Computed values

[PBEsol] CuAu-type LiBi: bulk modulus = 39 GPa
[PBEsol] Ge (germanium): bulk modulus = 68 GPa; vs measured: bulk modulus 76.8 GPa
[PBE] Ag (silver): bulk modulus = 91 GPa; vs measured: bulk modulus 102 GPa (fcc, 298 K, from elastic constants)
[PET-MAD-S 1.6 (machine-learned potential)] Zn4Se2STe in No. 6: bulk modulus = 59 GPa
[PBE] Li2BiAsO6 in No. 146: bulk modulus = 61 GPa
[SevenNet-l3i5 (machine-learned potential)] Sc2GaAlN4 in No. 8: bulk modulus = 202 GPa
[PET-OMat-S+D3(BJ) (machine-learned potential)] AlGa3Sb2Bi2 in C2: bulk modulus = 46 GPa
[PBEsol] HfZrN2 in No. 187: bulk modulus = 274 GPa
[optB86b-vdW] Ba2TiSnO6 in No. 225: bulk modulus = 160 GPa
[PBEsol] BaCa2F6 in No. 164: bulk modulus = 74 GPa
[PET-OMAD-S (machine-learned potential)] Ru2GaAl in P4/mmm: bulk modulus = 207 GPa
[r²SCAN+rVV10] Hf4TeSe6S in No. 156: bulk modulus = 32 GPa
[PET-OMat-S (machine-learned potential)] TiNbSiGe in Cm: bulk modulus = 128 GPa
[SevenNet-0 (machine-learned potential)] ScAlO3 (scandium aluminate) in No. 161: bulk modulus = 184 GPa; vs measured: ScAlO3 (orthorhombic perovskite, Pnma): bulk modulus 232 GPa (298 K)
[SevenNet-l3i5 (machine-learned potential)] Ti2Ni2SiGe in No. 31: bulk modulus = 162 GPa
[MACE-MPA-0 (machine-learned potential)] Ta2C (tantalum hemicarbide) in No. 162: bulk modulus = 296 GPa
[MACE-MPA-0 (machine-learned potential)] MgCd2Pr in Fm-3m: bulk modulus = 46 GPa
[MACE-MPA-0 (machine-learned potential)] CaCdBi4O12 in No. 6 (remark: doubtful: the cell is unstable against strain in DFT): bulk modulus = 84 GPa
[PET-MAD-S 1.6 (machine-learned potential)] Al2InGa3P6 in No. 8: bulk modulus = 76 GPa
[MACE-MPA-0 (machine-learned potential)] MnFe5 in No. 10: bulk modulus = 144 GPa
[MACE-MPA-0 (machine-learned potential)] Li4ZrTiO6 in No. 5: bulk modulus = 114 GPa
[MACE-MPA-0 (machine-learned potential)] wurtzite InN in P63mc: bulk modulus = 113 GPa; vs measured: bulk modulus 125.5 GPa (wurtzite, X-ray diffraction)
[PET-OMAD-S (machine-learned potential)] LiAlS2 in I-42d: bulk modulus = 46 GPa
[PET-OMat-S (machine-learned potential)] HfZrN in Pmn21 (remark: doubtful: the cell is unstable against strain in DFT): bulk modulus = 175 GPa